DFT results

| formula | system | method | remark | initial-state O 1s core-level binding energy shift relative to the O average in the defect-free film [eV] | O 1s BE shift (initial state only, same atom, defective minus pristine) [eV] |
|---|---|---|---|---|---|
| amorphous-phase InGaZnO4 | O atom (bonded to 1 In and 2 Ga; 3.46 Å from the defect) at an O vacancy holding one H (charge +1; as H on metal; the missing O was bonded to 2 Ga and 1 Zn; nearest metals Ga at 1.9 Å, Zn at 2.4 Å, Ga at 2.9 Å, Ga at 3.0 Å and In at 3.5 Å) | r2SCAN meta-GGA | not checked against measurements; a learned potential made the glass; without the cell's charged background, about 0.2 eV higher per unit of positive charge; with the core hole its sign may differ | -0.24 | -0.04 |